| formula | system | method | remark | core-level Zr 3d5/2 binding-energy shift (relative to the substrate's own line) [eV] |
|---|---|---|---|---|
| bare, unpassivated (1̄11) surface of the monoclinic polymorph of ZrO₂ | surface Zr atom (bonded to 6 O and H; 1.3 Å below the adsorbate-free surface's top heavy atom) beside intact adsorbed trisilylamine, surface coverage 0.75 nm⁻² | PBEsol ΔSCF on r2SCAN+rVV10 geometries | its lab check passed, but had no case like this; at best metastable, as a reacted form is lower; less sure for a transition metal in a compound | -0.08 |